ordered Hf$_{0.75}$Zr$_{0.25}$O$_{2}$ (space group I-42m) / DD-r²SCANH with spin-orbit coupling / calculated band gap E$_{g}$: 6.93 eV
Zn$_{3}$In$_{2}$Te$_{6}$ (space group C2), temperature: 300 / r²SCAN+rVV10 / lattice contribution to the thermal conductivity at 300 K, maximized over direction (Boltzmann equation, r2SCAN functional): 4.65 W/(m·K) / isotope-pure κ$_{ph}$ at T = 300 K, averaged over directions (BTE, r2SCAN): 4.16 W/(m·K) / r2SCAN BTE 4ph share of heat-carrying phonon scattering at T = 300 K: 11.3 % / Λ$_{50}$ at 300 K (phonon BTE, r2SCAN): 100.3 nm / aa component of the lattice thermal conductivity tensor at 300 K (BTE with r2SCAN force constants): 4.50 W/(m·K) / κ$_{lat}$,b (300 K, BTE, r2SCAN): 3.32 W/(m·K)
HgAs$_{2}$O$_{6}$ (space group P-31m) / DFT-r2SCAN / shear modulus G: 45 GPa / tensile modulus: 122 GPa
Sb$_{3}$OSe$_{3}$ (space group P6$_{3}$/m) / r²SCAN+rVV10 / theoretical density: 5.62 g/cc / decomposition energy (negative if stable): 139 meV atom⁻¹ / cohesive energy E$_{c}$: 3.15 eV/atom / density of states at the Fermi level: 0.20 per eV per atom
ZnAl$_{2}$GeN$_{4}$ (space group I-42m) / DD-r²SCANH with spin-orbit coupling / calculated band gap E$_{g}$: 4.89 eV
Sm$_{3}$Mg$_{2}$In (space group P-3m1) / DFT-r2SCAN / theoretical density: 6.03 g/cc / decomposition energy (negative if stable): 4 meV atom⁻¹ / density of states at the Fermi level: 1.05 per eV per atom
Rb$_{2}$Se$_{3}$ (space group Cmc2$_{1}$) / r²SCAN+rVV10 / magnetization M: 0.00 Bohr magnetons per atom
Mn$_{2}$CoGe (space group Imm2) / DFT-r2SCAN / incompressibility: 114 GPa
GaAlSb2 (space group I-42d), temperature: 900, bands: hse06, carriers: electrons, doping: 19 / strained cells' stresses (r²SCAN) / longitudinal elastic stiffness given to AMSET: 100 GPa
NaHgF$_{3}$ (11-20) (space group R3c) / r²SCAN+rVV10 / γ$_{surf}$: 0.46 J m-2
thortveitite (Sc$_{2}$Si$_{2}$O$_{7}$) / PBE0 / calculated lowest direct bandgap: 7.35 eV / theoretical density: 3.39 g/cc / decomposition energy (negative if stable): -27 meV atom⁻¹; vs experiment: density 3.39 g/cm³
θ-AlF$_{3}$ / DFT-r2SCAN / shear modulus G: 78 GPa / tensile modulus: 191 GPa
ScVTe$_{2}$O$_{8}$ (space group P2$_{1}$/c) / DFT-HSE06 / calculated lowest direct bandgap: 3.99 eV
Tb$_{3}$Sb$_{5}$O$_{12}$ (space group I-43m) / DFT-r2SCAN / enthalpy of formation: -2.42 eV/atom
Sm$_{2}$ScTaO$_{7}$ (space group Imma) / DFT-HSE06 (remark: 4f moments left out) / magnetization M: 0.00 Bohr magnetons per atom
Pb$_{3}$CrO$_{6}$ (space group Cmc2$_{1}$) / DFT-PBEsol / cell volume per atom: 17.0 Å3/atom